With r2SCAN, we obtain for an ordered alloy with P substituting for 1 of 8 N atoms in AlN (P63mc, #186) (wurtzite structure, neutral Al8N7P cell of symmetry P3m1, in shear on (10-10) along [-12-10], other stresses relaxed) a volume strain εV under 1.4% applied shear strain of 0.0 %, a volume strain εV under 3.5% applied shear strain of 0.0 %, a volume strain εV under 7% applied shear strain of -0.1 %, a volume strain εV under 10.5% applied shear strain of -0.4 %, a volume strain εV under 14% applied shear strain of -0.7 % and a volume strain εV under 17.5% applied shear strain of -1.4 %.